[r²SCAN] AgFeLiNbO5 in C2, monoclinic: spin-spiral stabilization energy relative to the most stable collinear configuration = 15.3 meV per magnetic atom, spin-spiral twist rate q = 268 ° per nm, spin-spiral period = 13 Å, angular deviation δθ from collinearity for the nearest twisted spin pair in the magnetic spiral = 46 degrees
[r2SCAN+U] BFeMnO4 in Pnma, orthorhombic: spin-spiral stabilization energy relative to the most stable collinear configuration = 0.0 meV per magnetic atom, spin-spiral twist rate q = 0 ° per nm, angular deviation δθ from collinearity for the nearest twisted spin pair in the magnetic spiral = 0.00 degrees, share of the cost of twisting the spins removed by exchange frustration = 50 %
[r²SCAN] Ni2O4Si in Pnma, orthorhombic: spin-spiral stabilization energy relative to the most stable collinear configuration = 0.0 meV per magnetic atom, spin-spiral twist rate q = 0 ° per nm, angular deviation δθ from collinearity for the nearest twisted spin pair in the magnetic spiral = 0.00 degrees
[r2SCAN+U] NiFe2O4 in Pmma: spin-spiral stabilization energy relative to the most stable collinear configuration = 2.9 meV per magnetic atom
[r2SCAN+U] denningite-type MnO5Te2: spin-spiral stabilization energy relative to the most stable collinear configuration = 0.0 meV per magnetic atom, share of the cost of twisting the spins removed by exchange frustration = 20 %, angular deviation δθ from collinearity for the nearest twisted spin pair in the magnetic spiral = 0.00 degrees, spin-spiral twist rate q = 0 ° per nm
[r²SCAN] CoMnRu6 in Pmm2, orthorhombic: spin-spiral stabilization energy relative to the most stable collinear configuration = 0.0 meV per magnetic atom, spin-spiral twist rate q = 0 ° per nm, angular deviation δθ from collinearity for the nearest twisted spin pair in the magnetic spiral = 0.00 degrees
[r2SCAN+U] F4Fe3GaO4 in Pm, monoclinic: spin-spiral stabilization energy relative to the most stable collinear configuration = 9.0 meV per magnetic atom, spin-spiral twist rate q = 314 ° per nm, spin-spiral period = 11 Å, angular deviation δθ from collinearity for the nearest twisted spin pair in the magnetic spiral = 84 degrees
[r²SCAN] Mn6TeO12 in R-3: spin-spiral stabilization energy relative to the most stable collinear configuration = 0.0 meV per magnetic atom, spin-spiral twist rate q = 0 ° per nm, angular deviation δθ from collinearity for the nearest twisted spin pair in the magnetic spiral = 0.00 degrees
[r2SCAN+rVV10] CrNb3Se8 in P-3m1, trigonal: spin-spiral stabilization energy relative to the most stable collinear configuration = 0.0 meV per magnetic atom, spin-spiral twist rate q = 0 ° per nm, angular deviation δθ from collinearity for the nearest twisted spin pair in the magnetic spiral = 0.00 degrees, share of the cost of twisting the spins removed by exchange frustration = 100 %
[r²SCAN] BaCa2F4HMnP in P4/nmm, tetragonal: spin-spiral stabilization energy relative to the most stable collinear configuration = 0.0 meV per magnetic atom, share of the cost of twisting the spins removed by exchange frustration = 85 %, angular deviation δθ from collinearity for the nearest twisted spin pair in the magnetic spiral = 0.00 degrees, spin-spiral twist rate q = 0 ° per nm
[r2SCAN+U] FeO8P2Te in P-1, triclinic: spin-spiral stabilization energy relative to the most stable collinear configuration = 0.0 meV per magnetic atom, angular deviation δθ from collinearity for the nearest twisted spin pair in the magnetic spiral = 0.00 degrees, spin-spiral twist rate q = 0 ° per nm
[r2SCAN+rVV10] Mn3Te4Zn in I-42m, tetragonal: spin-spiral stabilization energy relative to the most stable collinear configuration = 0.0 meV per magnetic atom, spin-spiral twist rate q = 0 ° per nm, angular deviation δθ from collinearity for the nearest twisted spin pair in the magnetic spiral = 0.00 degrees
[r2SCAN+U] Sc3VO6 in R-3: spin-spiral stabilization energy relative to the most stable collinear configuration = 0.0 meV per magnetic atom, angular deviation δθ from collinearity for the nearest twisted spin pair in the magnetic spiral = 0.00 degrees, spin-spiral twist rate q = 0 ° per nm
[r2SCAN+U+rVV10] CuFeO5Rh2 in P-6m2, hexagonal: spin-spiral stabilization energy relative to the most stable collinear configuration = 18.6 meV per magnetic atom, spin-spiral twist rate q = 773 ° per nm, spin-spiral period = 5 Å, angular deviation δθ from collinearity for the nearest twisted spin pair in the magnetic spiral = 60 degrees
[r2SCAN+U] Ba6Ni5O15 in R32: spin-spiral stabilization energy relative to the most stable collinear configuration = 0.0 meV per magnetic atom, angular deviation δθ from collinearity for the nearest twisted spin pair in the magnetic spiral = 0.00 degrees, spin-spiral twist rate q = 0 ° per nm
[r2SCAN+U] Na9Fe4Mo5O24(PO4) in R3m: spin-spiral stabilization energy relative to the most stable collinear configuration = 15.4 meV per magnetic atom, spin-spiral twist rate q = 367 ° per nm, spin-spiral period = 10 Å, angular deviation δθ from collinearity for the nearest twisted spin pair in the magnetic spiral = 60 degrees
[r²SCAN] IrMn2 in Cmcm, orthorhombic: spin-spiral stabilization energy relative to the most stable collinear configuration = 13.4 meV per magnetic atom, spin-spiral twist rate q = 147 ° per nm, spin-spiral period = 25 Å, angular deviation δθ from collinearity for the nearest twisted spin pair in the magnetic spiral = 42 degrees
[r2SCAN+U] Bi12NiO20 in C2, monoclinic: spin-spiral stabilization energy relative to the most stable collinear configuration = 0.0 meV per magnetic atom, share of the cost of twisting the spins removed by exchange frustration = 165 %, angular deviation δθ from collinearity for the nearest twisted spin pair in the magnetic spiral = 0.00 degrees, spin-spiral twist rate q = 0 ° per nm
[r²SCAN] BCoMn2 in C2/m, monoclinic: spin-spiral stabilization energy relative to the most stable collinear configuration = 0.0 meV per magnetic atom, spin-spiral twist rate q = 0 ° per nm, angular deviation δθ from collinearity for the nearest twisted spin pair in the magnetic spiral = 0.00 degrees
[r2SCAN+U] Cu5FeSc2Ga3AlO13 in P3m1: spin-spiral stabilization energy relative to the most stable collinear configuration = 23.4 meV per magnetic atom, spin-spiral twist rate q = 779 ° per nm, spin-spiral period = 5 Å, angular deviation δθ from collinearity for the nearest twisted spin pair in the magnetic spiral = 60 degrees
[r2SCAN+U] CuFeO5Sc2 in P-6m2, hexagonal: spin-spiral stabilization energy relative to the most stable collinear configuration = 15.9 meV per magnetic atom, spin-spiral twist rate q = 754 ° per nm
[r2SCAN+U] Cr2CuO4 in Pnma, orthorhombic: spin-spiral stabilization energy relative to the most stable collinear configuration = 0.0 meV per magnetic atom, spin-spiral twist rate q = 0 ° per nm, angular deviation δθ from collinearity for the nearest twisted spin pair in the magnetic spiral = 0.00 degrees
[r2SCAN+U] C14Ca5Fe4MgO40 in P-1, triclinic: spin-spiral stabilization energy relative to the most stable collinear configuration = 1.2 meV per magnetic atom, spin-spiral twist rate q = 240 ° per nm, spin-spiral period = 15 Å, angular deviation δθ from collinearity for the nearest twisted spin pair in the magnetic spiral = 66 degrees
[r2SCAN+U] Fe2Ga2O8V in Cm, monoclinic: spin-spiral stabilization energy relative to the most stable collinear configuration = 4.8 meV per magnetic atom, spin-spiral twist rate q = 415 ° per nm, spin-spiral period = 9 Å, angular deviation δθ from collinearity for the nearest twisted spin pair in the magnetic spiral = 54 degrees
[r2SCAN+rVV10] Bi2In4Mn3Te8Zn2 in Pmm2, orthorhombic: spin-spiral stabilization energy relative to the most stable collinear configuration = 3.4 meV per magnetic atom, spin-spiral twist rate q = 214 ° per nm, spin-spiral period = 17 Å, angular deviation δθ from collinearity for the nearest twisted spin pair in the magnetic spiral = 84 degrees
[r²SCAN] Ge5MnNi2Y2 in Ibam, orthorhombic: spin-spiral stabilization energy relative to the most stable collinear configuration = 0.0 meV per magnetic atom, spin-spiral twist rate q = 0 ° per nm, angular deviation δθ from collinearity for the nearest twisted spin pair in the magnetic spiral = 0.00 degrees
[r2SCAN+U] KBaLaTi2ReO9 in P3m1: spin-spiral stabilization energy relative to the most stable collinear configuration = 10.8 meV per magnetic atom, spin-spiral twist rate q = 428 ° per nm, spin-spiral period = 8 Å, angular deviation δθ from collinearity for the nearest twisted spin pair in the magnetic spiral = 60 degrees
[r2SCAN+U] ZnNiFeGaO5 in P3m1: spin-spiral stabilization energy relative to the most stable collinear configuration = 9.3 meV per magnetic atom, spin-spiral twist rate q = 764 ° per nm, spin-spiral period = 5 Å, angular deviation δθ from collinearity for the nearest twisted spin pair in the magnetic spiral = 60 degrees
[r2SCAN+U] AsF5MnSr3 in P63mc, hexagonal: spin-spiral stabilization energy relative to the most stable collinear configuration = 7.7 meV per magnetic atom, spin-spiral twist rate q = 572 ° per nm, spin-spiral period = 6 Å, angular deviation δθ from collinearity for the nearest twisted spin pair in the magnetic spiral = 60 degrees
[r²SCAN] CuLiO4V in Imma, orthorhombic: spin-spiral stabilization energy relative to the most stable collinear configuration = 0.5 meV per magnetic atom
[r²SCAN] Fe2O9W2 in P21/m, monoclinic: spin-spiral stabilization energy relative to the most stable collinear configuration = 0.0 meV per magnetic atom, spin-spiral twist rate q = 0 ° per nm, angular deviation δθ from collinearity for the nearest twisted spin pair in the magnetic spiral = 0.00 degrees
[r²SCAN] Ga2Mn in P4/mmm, tetragonal: spin-spiral stabilization energy relative to the most stable collinear configuration = 0.0 meV per magnetic atom, spin-spiral twist rate q = 0 ° per nm, angular deviation δθ from collinearity for the nearest twisted spin pair in the magnetic spiral = 0.00 degrees